DFT results

* hexagonal CuTiAs (space group P63/mmc): PBEsol volume per atom 14.6 A^3/atom
* orthorhombic In6P5As (space group C222), +3% biaxial strain in the (001) plane: PET-OMAD-S (machine-learned potential) elastic strain energy 11.39 meV/atom, avg. in-plane stress (+ = tension) 2.264 GPa
* Sr2ZrPbO6 (space group P4mm): GW (G0W0 from PBEsol) theoretical E_g (direct) 2.000 eV
* η-InCu2: AM05 density of states N(E) averaged over approximately E_F ± 0.2 eV 0.180 states/eV per atom
* monoclinic ordered PbSnS1.5Se0.5 (space group Pm): PBEsol volume per atom 25.3 A^3/atom
* hexagonal AlCu8Gd3 (space group P63/mmc): PBE+U volume per atom 16.9 A^3/atom
* trigonal Ge2SbAlTe5 (space group P3m1): HSEsol theoretical E_g (direct) 0.703 eV
* orthorhombic NbScBa2O6 (space group Pmm2): rSCAN effective mass of electrons 0.96 m_e
* rhombohedral Cu4PtCo2 (space group R3m), -3.6% biaxial strain in the (0001) plane, other dimensions held: MACE-MPA-0 (machine-learned potential) elastic strain energy 45.82 meV/atom, avg. in-plane stress (+ = tension) -18.24 GPa
* SiS2-type beryllium iodide, +0.8% uniaxial strain along [001]: BLYP+D3(BJ) theoretical E_g (direct) 4.234 eV
* La3Sn4 (space group Cmcm), -2.25% uniaxial strain along [010]: PBE+D3(BJ) density of states N(E) averaged over approximately E_F ± 0.4 eV 0.506 states/eV per atom
* monoclinic ordered Mg0.5CdHg0.5CaO3 (space group Cm): SevenNet-l3i5 (machine-learned potential) lowest Γ-point phonon frequency excluding acoustic modes (imaginary reported as negative) 45.11 1/cm